Simulation summary

formula  space group  theory  result
AlGa2PAs2  C2/m  r2SCAN+D3(BJ)  density of states within about 0.4 eV of the Fermi energy 0.420 states/eV per atom; ΔE$_{mix}$ vs. Immm Al$_3$PAs$_2$ and Immm Ga$_3$PAs$_2$ 13.31 meV per atom
hcp Ru  -  r2SCAN+D3(BJ)  density of states within about 0.4 eV of the Fermi energy 0.764 states/eV per atom